compound; symmetry; system; functional; remark; result
Cu2O(100) with 5.6 bridging OH per nm² (a model of copper's native oxide); -; reaction WF6 → WF5* + F* (with one of the surface's OH pulled off it and onto the W in the product's settled form, so that the unit has no bond to the surface), 1.43 nm² cell; HSE06-D3(BJ)//r2SCAN+rVV10; "not checked against measurements; a product has no bond to the surface, and might desorb"; ΔE_rxn (separated reactants → adsorbed products, surface annealed) -0.71 eV
amorphous SiO2 with 4.1 OH per nm²; -; "MoO2Br2 adsorbed on a full inhibitor layer of (dimethylamino)trimethylsilane (bound by SiMe3(NMe2) + H* → SiC3H9* + C2H7N; 2.8 per nm²), 1.45 nm² cell, gas at 10 Pa"; transition-state theory on rev-vdW-DF2//r2SCAN+rVV10; "not checked against measurements; one patch of a glass that a learned potential made; the slab has a lower form; with estimated vibrations"; log10 of the equilibrium fractional coverage by the intact molecule at 400 °C, ignoring reactions -11.2
monoclinic HfO2; P21/c; interstitial H next to interstitial N, charge +1, spin 1/2, about C1 symmetry, nucleus: N with 1 H at 1.05 Å, 1 O at 1.35 Å and 4 Hf at 2.18 to 2.83 Å, part of the defect and with the most spin; r2SCAN on HSE06 geometries; "this charge is never the stable one; in a test radical the isotropic part was over 25% off the all-electron value"; "¹⁴N isotropic hyperfine coupling constant 49.8 MHz; ¹⁴N anisotropic hyperfine constant b (A∥ = a + 2b) 38.4 MHz"
pristine rhodium (111) substrate; -; C atom (bonded to 3 H and Al) of intact adsorbed AlMe2(OiPr), surface coverage 1.01 nm⁻²; r2SCAN+rVV10; "partly dissociated, with a bond stretched by over 18%; at best metastable, as a reacted form is lower"; "r(C-H) 1.09 Å; r(C-Al) 1.95 Å; vertical distance above the highest heavy atom of the adsorbate-free surface 3.7 Å"
amorphous InGaZnO4 cooled from the melt at 270 K/ps; -; O atom (neighbours Zn at 1.97 Å (which has 4 O), Zn at 1.97 Å (4 O), Zn at 2.05 Å (4 O), In at 2.20 Å (6 O)), quenched structure 4, no defects; r2SCAN ΔSCF; "not checked against measurements; a learned potential made the glass"; XPS chemical shift ΔE_b of the O 1s level relative to its mean in the defect-free film -0.10 eV
Zn and Zr co-doped wurtzite AlN (16.7% and 16.7% of cation sites, respectively); -; (0001) thin film under +2% biaxial strain, one quasirandom Al32Zn8Zr8N48 supercell; LDA; not checked against measurements; longitudinal acoustic velocity along c (open circuit) 8.02 km s⁻¹
Si–H bond-breaking reaction of the model silicon cluster Si(SiH3)3-H with H2F3⁻ in water; -; 3 additional explicit H₂O, etchant at 1 mol L⁻¹, associative reaction path; LC-ωPBE-D3(BJ)/SMD//B3LYP-D4; this method missed its lab check; "free energy of the pre-reaction complex with respect to the isolated reactants at 25 °C 32.6 kJ/mol; ΔG_TS1 vs. isolated reactants (Si–F bond making plus 3 H transfers, T = 25 °C) 88.0 kJ/mol; Gibbs free energy change for forming the intermediate adduct from the separated reactants at 25 °C 77.6 kJ/mol; free energy of the second transition state (Si–H bond breaking and hydrogen transfer) with respect to the isolated reactants at 25 °C 91.7 kJ/mol; relative Gibbs energy of the post-reaction complex (25 °C, separated reactants as zero) -12.4 kJ/mol"
isolated neutral H–Se diatomic system; -; lowest electronic state found, relative to the separated-atom limit; scalar-relativistic LDA; not checked against measurements; "potential energy of interaction with the atoms 0.6 Å apart 46.46 eV; potential energy of interaction with the atoms 0.7 Å apart 26.27 eV; potential energy of interaction with the atoms 0.8 Å apart 13.90 eV; potential energy of interaction with the atoms 0.9 Å apart 6.309 eV; potential energy of interaction with the atoms 1 Å apart 1.690 eV; potential energy of interaction with the atoms 1.1 Å apart -1.068 eV"
single adsorbed Cu atom on Cu(100) surface-alloyed with Ga to 25% of the top layer; -; -; r2SCAN+rVV10; the added element's arrangement is assumed; energy change upon incorporation by exchange with a surface atom -0.165 eV
formation of Ru(CH3C(O)CHC(CH2)O)(acac)2* + H* from Ru(acac)3* on Ru(10-15); -; acac: acetylacetonate; optB88-vdW//rev-vdW-DF2; the same calculation in rev-vdW-DF2 missed its lab check; "intrinsic activation energy of the surface step, from the adsorbed reactant 0.56 eV; E_TS relative to the gas-phase reactant -5.07 eV"
one iridium atom on free-standing monolayer 1H-WS2 with oxygen in place of one sulfur of the upper face; -; -; HSE06+rVV10 on r2SCAN+rVV10 geometries; not checked against measurements; "through-layer migration barrier for an atom landing on the upper face, relative to its landing site 2.73 eV; activation energy for passing through the sheet from below, starting from the landing site 3.25 eV"
non-crystalline Si3N4 with 4.3 surface NH2 and 4.3 surface NH per square nanometer; -; "reaction N-[C4H8O]* + Ru(EtCp)2 → N-Ru(EtCp)* + [C4H8O]EtCp* (Ru(EtCp)2 = bis(ethylcyclopentadienyl)ruthenium) at a full inhibitor layer of butanal (bound by butanal → C4H8O*; 0.9 per nm²), surface cell area 1.16 nm², p = 10 Pa"; transition-state theory on rev-vdW-DF2//r2SCAN+rVV10; "not checked against measurements; a structure isn't fully relaxed; from a constrained structure, not a true saddle; its edge-sharing tetrahedra may be unusually reactive; one patch of a glass that a learned potential made; the final products' energy is unknown; the slab has a lower form; with estimated vibrations"; "lg(r_net / s⁻¹) per site, competing pathways excluded, T = 150 °C -57.4; lg(r_net / s⁻¹) per site, competing pathways excluded, T = 250 °C -46.7; lg(r_net / s⁻¹) per site, competing pathways excluded, T = 350 °C -39.5"
HF-dosed fluorinated α-Al2O3(0001), 15.3 bridging F/nm² before dosing and 5.8 HF/nm² adsorbed; -; removal of one surface atom as AlF3(g), surface area of 1.37 nm² per cell; rev-vdW-DF2//r2SCAN+rVV10; "not checked against measurements; a rebuilt layer, which a real surface needn't reach; an upper bound"; lowest-energy removal cost among the sites examined, any ligands taken off the surface 2.70 eV
gas-phase reaction Al(C2H5)2(EtCp) → Al(C2H5)(EtCp) + C2H5; -; -; a collision-limit estimate on ωB97M(2)//PBE0-D3(BJ) with Lindemann falloff; not checked against measurements; log10 of an upper bound on the rate constant in s⁻¹ at 300 °C, in 100 Pa of N2 -7.5
diamond cubic elemental silicon; -; vacancy–oxygen defect pair (v(Si)–O(i)), charge +1, spin 1/2, about C2v symmetry, nucleus: Si with 4 Si at 2.35 Å, 3.86 Å from the atom with the most spin, mean of 2 alike; HSE06; -; "spin density integrated over the atom's Voronoi cell 0.003 electrons; site-projected net spin of s character (PAW sphere) 0.001 electrons"
MFM capacitor at 0 V (ferroelectric: tetragonal P4mm KNbO3 (001), both electrodes: Pt (001)); -; 17 cation planes thick, ending in NbO2, fcc Pt strained to fit the film, abrupt single-domain model; LDA on r2SCAN+rVV10 geometries; "the same calculation in HSE06 missed its lab check; sensitive to the k-mesh; carriers spilled into the film in r2SCAN+rVV10, so barriers and fields reflect a pinned band edge, not the interface"; "φ_Bn at the interface where P points from the electrode into the film -0.03 eV; electron injection barrier at the electrode to which the polarization points -0.49 eV; hole Schottky barrier height with polarization pointing away from the interface 1.55 eV; hole barrier height for polarization directed toward the interface 2.01 eV"
gas-phase oxidative-addition pathway from Ru(CO)4 + CH3CH2I to Ru(C2H5)I(CO)4; -; -; transition-state theory with Eckart tunneling on r2SCAN-D4//ωB97X-D3(BJ); "the same calculation in ωB97M-V missed its lab check on rates; may be far slower at low pressure; backside and radical paths weren't searched"; "log₁₀[k_∞(100 °C)/(cm³ molec⁻¹ s⁻¹)] -21.3; log₁₀[k_∞(200 °C)/(cm³ molec⁻¹ s⁻¹)] -20.0; log₁₀[k_∞(300 °C)/(cm³ molec⁻¹ s⁻¹)] -19.2; log₁₀[k_∞(400 °C)/(cm³ molec⁻¹ s⁻¹)] -18.6"
polar orthorhombic (Pca21) Hf0.5Zr0.5O2 with Sr on 6.25% of the cation sites and compensating vacancies on 3.12% of the O sites; -; (111) film at +2% biaxial strain, one quasi-random Hf15Zr15Sr2O62 cell; HSE06 on r2SCAN+rVV10 geometries; not checked against measurements; calculated band gap (counting any defect levels) 5.11 eV
the gas-phase addition MoO2Cl2 + SiH4 → Mo(SiH3O)(OH)Cl2; -; -; PBE0-D3(BJ)//ωB97X-D3(BJ); not checked against measurements; ΔH‡(298 K) relative to separated reactants on the singlet surface 150.6 kJ/mol
an adlayer of N(CH3)3 on Al-terminated θ-CuAl2(001); -; 1.46 nm² cell; RPBE//rev-vdW-DF2; not checked against measurements; "average adsorption energy per adsorbate at a coverage of 0.7 nm⁻² (negative if bound) -0.21 eV; average adsorption energy per adsorbate at a coverage of 1.4 nm⁻² (negative if bound) -0.13 eV; average adsorption energy per adsorbate at a coverage of 2.1 nm⁻² (negative if bound) -0.03 eV; average adsorption energy per adsorbate at a coverage of 2.7 nm⁻² (negative if bound) 0.03 eV"
interstitial H near the interface of HfO2/SiO2 on Si(110); -; 2.7 Å into the amorphous SiO2 from interface 3, the second interface of SiO2 with HfO2, bonded to 1 O at charge +1, bonded to 2 Hf at charge -1; HSE06; "one site in one model; this method missed its lab check"; isotropic HFCC (1H) of the atom with the largest spin population, charge state 0 1450.0 MHz
(2×1)-reconstructed Ge(100) surface with each dimer capped by one OH and one H and all OH on the same side of the row; -; band of the antisymmetric Hf-Cl stretch of Cl bonded to Hf (one mode per cell) at the reacting site after the step O-H* + HfCl4 → O-HfCl3* + HCl, in-plane cell area of 1.3 nm²; r2SCAN+rVV10; the product may have lower forms; "average length of the bonds undergoing the stretching vibration 2.410 Å; Cartesian harmonic force constant k coupling the two atoms along their bond 9.1 eV/Å²; contrib. of named motion to band 79 %"
loss of one B atom from adsorbed BBB to the surface, forming B2* and B*, on Al-terminated RuAl(100); -; -; RPBE//rev-vdW-DF2; not checked against measurements; reaction energy with each species adsorbed separately 1.81 eV
amorphous In2O3; -; "In atom (bonded to 6 O; 3.40 Å from the defect) at interstitial H (charge -1; as a hydroxyl; nearest metals In at 2.2 Å, In at 2.4 Å, In at 2.5 Å, In at 3.0 Å and In at 3.4 Å)"; HSE06 on r2SCAN geometries; "such values missed their lab check, which had only other elements; a learned potential made the glass; it may ionize in a larger cell; metals trap two of the electrons, and in HSE06 such forms are almost never as stable as charge +1"; indium-115 quadrupolar coupling C_Q -205 MHz